{"formula": "α-quartz SiO₂", "sg": "P3₂21", "case": "complex of an O self-interstitial and Ge substituting for Si, charge +2, spin 1, about C1 symmetry, nucleus: O with 1 Si at 1.64 Å and 1 Ge at 1.72 Å, 2.61 Å from the atom with the most spin", "xc": "PBEsol on HSE06 geometries", "¹⁷O hyperfine coupling (A_xx + A_yy + A_zz)/3 [MHz]": -3.51, "b(¹⁷O) in A∥ = a + 2b [MHz]": -2.75, "¹⁷O quadrupole coupling constant [MHz]": -6.18, "Voronoi atomic spin population ρ [electrons]": 0.031}